| Formula | Symmetry | Case | experimental value | Method | Result |
|---|---|---|---|---|---|
| trigonal Si₂CGe | No. 156 | - | - | PBEsol | unit-cell edge length a 3.378 Å; length of lattice vector c 18.05 Å; crystallographic density Dx 3.933 g/cm3; average nearest-neighbor distance ⟨dNN⟩ 2.052 Å; d_min(Si–first shell) 1.893 Å; longest Si bond length in the first coordination shell 2.334 Å |
| Y2Sc5GaN8 | P4/mmm | -1% biaxial strain in the (001) plane | - | PBEsol | unit-cell edge length a 4.542 Å; length of lattice vector c 9.051 Å; crystallographic density Dx 5.196 g/cm3; average nearest-neighbor distance ⟨dNN⟩ 2.222 Å; d_min(Sc–first shell) 2.202 Å; longest Sc bond length in the first coordination shell 2.291 Å |
| monoclinic RuCoCu₄Al₆ | No. 10 | P = 6 GPa | - | PBEsol | unit-cell edge length a 4.824 Å; b-axis length 4.649 Å; length of lattice vector c 6.953 Å; crystallographic density Dx 6.137 g/cm3; average nearest-neighbor distance ⟨dNN⟩ 2.451 Å; d_min(Al–first shell) 2.337 Å |
| trigonal CdGeNAs | No. 156 | P = 2 GPa | - | PBE | unit-cell edge length a 3.774 Å; length of lattice vector c 6.371 Å; crystallographic density Dx 5.787 g/cm3; average nearest-neighbor distance ⟨dNN⟩ 2.098 Å |
| orthorhombic Cu₁₂Sn₃Sb | No. 25 | -0.75% isotropic strain within the (001) plane | - | r²SCAN | unit-cell edge length a 5.412 Å; b-axis length 8.455 Å; length of lattice vector c 4.934 Å; crystallographic density Dx 9.122 g/cm3; average nearest-neighbor distance ⟨dNN⟩ 2.606 Å; d_min(Cu–first shell) 2.569 Å |
| hexagonal YSc | No. 187 | - | - | PBEsol | unit-cell edge length a 3.446 Å; length of lattice vector c 5.317 Å; crystallographic density Dx 4.064 g/cm3; average nearest-neighbor distance ⟨dNN⟩ 3.321 Å; d_min(Sc–first shell) 3.321 Å; longest Sc bond length in the first coordination shell 3.446 Å |
| Sn3ZnO4 | R3m | at 0.5 GPa | - | rev-vdW-DF2 | unit-cell edge length a 3.731 Å; length of lattice vector c 33.52 Å; crystallographic density Dx 5.988 g/cm3; average nearest-neighbor distance ⟨dNN⟩ 2.151 Å; d_min(Zn–first shell) 2.012 Å; longest Zn bond length in the first coordination shell 2.173 Å |
| Fe2CoNi | Pmmm | +2% biaxial strain in the (001) plane | - | LDA | unit-cell edge length a 2.462 Å; b-axis length 3.503 Å; length of lattice vector c 4.792 Å; crystallographic density Dx 9.213 g/cm3; average nearest-neighbor distance ⟨dNN⟩ 2.372 Å; d_min(Fe–first shell) 2.349 Å |
| Ga3Al3P5As | Pmm2 | - | - | PBE | unit-cell edge length a 3.922 Å; b-axis length 11.77 Å; length of lattice vector c 5.539 Å; crystallographic density Dx 3.376 g/cm3; average nearest-neighbor distance ⟨dNN⟩ 2.390 Å |
| monoclinic ScAlO₃ | No. 8 | -0.75% isotropic strain within the (100) plane | unstrained ScAlO3 (perovskite, Pnma): density 4.28 g/cm³ | PBEsol | unit-cell edge length a 12.62 Å; b-axis length 3.086 Å; length of lattice vector c 5.869 Å; crystallographic density Dx 3.605 g/cm3; average nearest-neighbor distance ⟨dNN⟩ 1.863 Å; d_min(Al–first shell) 1.798 Å |
| orthorhombic Ba₃Mn₄Hg₆In | No. 71 | - | - | PBE | unit-cell edge length a 4.812 Å; b-axis length 11.12 Å; length of lattice vector c 14.18 Å |
| cubic LaB₆ | No. 221 | P = 5 GPa | LaB6 (Pm-3m) at ambient pressure: a = 4.157 Å (296 K); LaB6 (cubic, Pm-3m) at ambient pressure: density 4.76 g/cm³ (298 K) | PBEsol | unit-cell edge length a 4.095 Å; crystallographic density Dx 4.929 g/cm3; average nearest-neighbor distance ⟨dNN⟩ 1.828 Å; d_min(La–first shell) 3.008 Å; longest La bond length in the first coordination shell 3.008 Å; volume change -2.603 % |